Calculated properties

* Rb2CsCl3 in P-3m1: PBEsol lowest zone-center optical phonon frequency (negative if imaginary) 45.63 cm-1, relative permittivity ε_r (electronic contribution, averaged over directions) 2.438, direction-averaged n(0) 1.562, Δn (n_e − n_o) 0.001
* In2NaSbTe2 in I-4m2: PET-OMAD-S (machine-learned potential) lowest zone-center optical phonon frequency (negative if imaginary) 31.86 cm-1